First-principles data

When Pm-3m FeNi3(100) on P6/mmm ScB2(11-20) is calculated with r²SCAN+rVV10, the work of separation is 4.38 J m⁻², the minimum distance across the interface d_min is 2.07 Å and the contact potential difference Φ(FeNi3) − Φ(ScB2) is 0.94 eV.

We ran r²SCAN+rVV10 on P21 Te2O5(001) on I41/amd TiO2(101) and found that its work of separation is 0.72 J m⁻² and its minimum distance across the interface d_min is 2.03 Å.

We ran r²SCAN+rVV10 on a ScSi(001)/AlGaN2(010) [wurtzite (10-10)] stack (remark: this method failed a lab check: work of separation) and found that its work of separation is 1.90 J m⁻².

We ran a dielectric-dependent hybrid with spin–orbit coupling on a Na0.5K0.5NbO3/BiGa0.5Al0.5O3 heterostructure, (001) orientation, at the in-plane lattice constant of BiGa0.5Al0.5O3 (remark: this method failed a lab check: barrier for electrons) and found that its conduction-band edge of BiGa0.5Al0.5O3 above that of Na0.5K0.5NbO3 is 0.660 eV.

We ran DFT (r2SCAN) on the Pd/a-HfSiO4 interface (remark: a learned potential made the glass; this method failed a lab check: effective work function on HfO₂) and found that its effective work function of the metal on the dielectric is 5.349 eV.

When monolayer WSe2/Sb(0001) is calculated with r²SCAN+rVV10, the unrelaxed work of separation W_sep is 0.258 J m⁻², the monolayer–substrate separation is 3.535 Å, the contact work function is 4.209 eV and the sheet-induced vacuum level shift is -0.090 eV.

When amorphous SiO2/largely crystalline HfO2 with an oxide layer of 75% Al and 25% Y is calculated with r²SCAN with HSE06's opening (remark: a learned potential made the glass), the theoretical electronic band gap of the slab model is 4.992 eV.

We ran a dielectric-dependent hybrid with spin–orbit coupling on a β-Ga1.75Al0.25O3/β-Al0.5In0.25Ga1.25O3 heterostructure, (−201) orientation, at the in-plane lattice constant of β-Ga2O3 (remark: this method failed a lab check: barrier for holes) and found that its valence-band edge of β-Ga1.75Al0.25O3 above that of β-Al0.5In0.25Ga1.25O3 is -0.160 eV.

We ran r²SCAN+rVV10 with HSE06 band edges on a BaZnO2(10-10)/MgH2(100) heterostructure and found that its valence-band edge of BaZnO2 above that of MgH2 is 0.47 eV and its conduction-band edge of BaZnO2 above that of MgH2 is -0.43 eV.

We ran r²SCAN+rVV10 on Pnma YScO3(110) on monolayer MoS2 (remark: this method missed its lab check) and found that its bulk static εzz of the film material (z along the film normal) is 24.8 and its surface-normal component of the film material's bulk electronic dielectric tensor is 4.36.

When a Pt2Si3(10-10)/AgAlTe2(103) Schottky contact is calculated with r²SCAN+rVV10 with HSE06 band edges (remark: this method failed a lab check: a barrier's change between two metals on one substrate), the electron Schottky barrier is 1.03 eV and the hole Schottky barrier is 0.93 eV.

When a BiOF(001)/tetragonal BaTiO3(100) stack is calculated with r²SCAN+rVV10, the work of separation is 0.70 J m⁻², the minimum distance across the interface d_min is 2.18 Å and the interfacial dipole is -1.01 eV.

When ZnO(0001) with an Au2Bi overlayer is calculated with DFT (r2SCAN), the interface energy per unit area is 0.79 J m⁻².

When an Ag2F(01-11)/MgF2(110) stack is calculated with r²SCAN+rVV10 (remark: this method failed a lab check: work of separation), the work of separation is 1.20 J m⁻².

We ran HSE06 with spin–orbit coupling on Si0.46875Ge0.53125/Si0.75Ge0.25 on Si0.5Ge0.5(001) and found that its conduction-band edge of Si0.75Ge0.25 above that of Si0.46875Ge0.53125 is -0.269 eV, its valence-band edge of Si0.46875Ge0.53125 above that of Si0.75Ge0.25 is 0.173 eV, its theoretical energy gap of Si0.46875Ge0.53125 is 0.965 eV and its theoretical energy gap of Si0.75Ge0.25 is 0.869 eV.

When ZrGe on Si(110) is calculated with r²SCAN with HSE06 band edges, the electron Schottky barrier is 0.45 eV and the hole Schottky barrier is 0.67 eV.

When an InAs/Hg0.125Cd0.3125Mg0.5625Se heterostructure, (110) orientation, at the in-plane lattice constant of InAs is calculated with HSE06 with spin–orbit coupling, the valence-band edge of InAs above that of Hg0.125Cd0.3125Mg0.5625Se is 1.209 eV, the theoretical energy gap of InAs is 0.300 eV and the theoretical energy gap of Hg0.125Cd0.3125Mg0.5625Se is 2.072 eV.

When an Ir(111) coating on ZrO2-ended cubic perovskite-structured BaZrO3(001) is calculated with r²SCAN+rVV10, the equilibrium interfacial distance d0 is 2.26 Å.

We ran r²SCAN+rVV10 on a LuMg(110)/MoO3(100) stack and found that its minimum distance across the interface d_min is 1.89 Å and its interfacial dipole is -2.50 eV.

When a BaMg2Sb2(0001)/Ba2SnO4(001) heterostructure is calculated with r²SCAN+rVV10 with HSE06 band edges, the valence-band edge of BaMg2Sb2 above that of Ba2SnO4 is 3.09 eV and the conduction-band edge of BaMg2Sb2 above that of Ba2SnO4 is -0.17 eV.

When a Ta2Si(112)/CsCuO(110) stack is calculated with r²SCAN+rVV10, the minimum distance across the interface d_min is 1.94 Å and the interfacial dipole is 2.57 eV.

We ran r²SCAN+rVV10 on an In(101) coating on fluorite-structured CdF2(110) and found that its equilibrium interfacial distance d0 is 2.39 Å.

We ran HSE06 with spin–orbit coupling on a GaP/AlSb0.0625P0.9375 heterostructure, (001) orientation, at the in-plane lattice constant of GaP and found that its conduction-band edge of AlSb0.0625P0.9375 above that of GaP is -0.640 eV, its valence-band edge of GaP above that of AlSb0.0625P0.9375 is 0.164 eV, its theoretical energy gap of GaP is 2.218 eV and its theoretical energy gap of AlSb0.0625P0.9375 is 1.742 eV.

When InGaP2(110) with a Co overlayer is calculated with r²SCAN with HSE06 band edges (remark: this method failed a lab check: a barrier's change between two contacts on one III–V crystal; this method failed a lab check: a barrier's change between two nitrides or other such compounds on Si or Ge), the electron Schottky barrier is 0.92 eV and the hole Schottky barrier is 0.82 eV.

We ran r²SCAN+rVV10 on Sb(0001) on VSi2(0001) (C40 structure) and found that its work of separation is 1.26 J m⁻², its Young's contact angle is 0 degrees and its equilibrium interfacial distance d0 is 2.27 Å.

We ran DFT (r2SCAN) on the crystalline Cu3Ir/a-HfSiO4 interface, interfacial oxygen 2 nm⁻² (remark: a learned potential made the glass) and found that its work function of the metal surface exposed by separating the interface is 5.628 eV and its unrelaxed work of separation is 1.108 J m⁻².

We ran HSE06 with spin–orbit coupling on a Sn0.03125Si0.96875/Ge0.21875Si0.78125 heterostructure, (001) orientation, at the in-plane lattice constant of Si and found that its conduction-band edge of Ge0.21875Si0.78125 above that of Sn0.03125Si0.96875 is 0.076 eV, its valence-band edge of Sn0.03125Si0.96875 above that of Ge0.21875Si0.78125 is -0.090 eV, its theoretical energy gap of Sn0.03125Si0.96875 is 0.971 eV and its theoretical energy gap of Ge0.21875Si0.78125 is 0.956 eV.

We ran DFT (r2SCAN) on crystalline MoC on amorphous HfO2 with 4.5 O/nm² between them (remark: a learned potential made the glass; this method failed its lab check) and found that its effective work function of the metal on the dielectric is 4.344 eV.

We ran r²SCAN+rVV10 on a Pt(001) coating on antifluorite-structured Li2O(110) and found that its equilibrium interfacial distance d0 is 2.10 Å.

We ran r²SCAN+rVV10 with HSE06 band edges on a CsPbCl3(110)/Gd2O3(110) heterostructure (remark: 4f levels left out) and found that its valence-band edge of CsPbCl3 above that of Gd2O3 is 1.58 eV.

When a Ge(100)/tetragonal BaTiO3(100) stack is calculated with r²SCAN+rVV10, the work of separation is 1.58 J m⁻², the minimum distance across the interface d_min is 1.97 Å and the interfacial dipole is 0.29 eV.

When GaN covered by a-Pr2Zr2O7 is calculated with dielectric-dependent PBE0 (remark: a learned potential made the glass; 4f levels left out), the theoretical Eg (insulator) is 5.555 eV.